Simulation summary

YAgOSe in R-3m, #166, substitutional Cl impurity at the Se site, on 1 of 8 sublattice sites / DFT (r2SCAN) (remark: doubtful: the moment doesn't fit the electron count, so bands are partly filled on this k-mesh) / total spin magnetic moment of the cell: 0.778 μB / maximum site-projected spin moment: 0.061 μB